Compound, Case, Theory, Remark, Result
gaseous Zr(iPr)(OMe)3, name: isopropyltrimethoxozirconium, G0W0@ωB97X-D3(BJ)//ωB97X-D3(BJ), not checked against measurements, "ionisation energy of occupied level 19, counted from the highest, degenerate levels grouped 29.8 eV; ionisation energy of occupied level 20, counted from the highest, degenerate levels grouped 36.7 eV"
gaseous NbF4(OiPr), name: tetrafluoro(isopropoxo)niobium, G0W0@ωB97X-D3(BJ)//ωB97X-D3(BJ), not checked against measurements, "ionisation energy of occupied level 19, counted from the highest, degenerate levels grouped 20.6 eV; ionisation energy of occupied level 20, counted from the highest, degenerate levels grouped 23.4 eV; ionisation energy of occupied level 21, counted from the highest, degenerate levels grouped 25.5 eV; ionisation energy of occupied level 22, counted from the highest, degenerate levels grouped 31.6 eV; ionisation energy of occupied level 23, counted from the highest, degenerate levels grouped 35.3 eV; ionisation energy of occupied level 24, counted from the highest, degenerate levels grouped 36.2 eV"